- IrAl3 (P63/mmc): r2SCAN unit-cell edge length a 4.270 Å, c-axis lattice parameter 7.746 Å [experiment: c = 7.756 Å (Na3As type)]
- AlRh₅Sc₂B₂ (P4/mbm), B-site P (P_{B}), substituted fraction x = 1/8: r2SCAN unit-cell edge length a 9.277 Å, c-axis lattice parameter 3.091 Å, average distance from the dopant site to its 6 nearest neighbors 2.282 Å, change in average atomic volume 1.640 %
- Sn₅Pt₅Nb₄ (I-4): r2SCAN unit-cell edge length a 9.829 Å, c-axis lattice parameter 6.247 Å
- YGaO3 (C2/c), Cl substituting for O (site 1 of 3), 1 in 24: HSE06 unit-cell edge length a 10.03 Å, b 9.727 Å, c-axis lattice parameter 5.741 Å, ⟨dNN⟩ at the dopant site 2.536 Å, change in average atomic volume 2.634 %